DFT results

c-elemental silicon, Zn–C defect pair (Zn_Si–C_Si), charge -1, spin 1/2, about Cs symmetry, nucleus: C with 3 Si at 1.93 to 1.94 Å and 1 Zn at 2.12 Å, part of the defect, 3.99 Å from the atom with the most spin; r2SCAN on HSE06 geometries; Voronoi spin population of the atom: 0.008 electrons